With r2SCAN molecular dynamics, we obtain for the recoil ejection of SiCl from the surface of Si(100)(2×1) with OH–Si–Si–H dimers all oriented the same way in the row, after Cl replaces 3.4 OH/nm² (kick along the outward normal to the group SiCl as a whole, which has 3 Si-Si bonds to the surface and whose Si lies 1.95 Å below the highest atom, 1.18 nm² cell at 0 K, one trajectory after a recoil of 10.19 eV) a force pulling the SiCl fragment back toward the surface at 9.44 fs of 3.52 eV/Å, a force pulling the SiCl fragment back toward the surface at 19.54 fs of 4.86 eV/Å, a force pulling the SiCl fragment back toward the surface at 32.53 fs of 3.84 eV/Å, a force pulling the SiCl fragment back toward the surface at 47.57 fs of 1.94 eV/Å, a force pulling the SiCl fragment back toward the surface at 65.17 fs of 1.70 eV/Å and a force pulling the SiCl fragment back toward the surface at 84.97 fs of 1.24 eV/Å.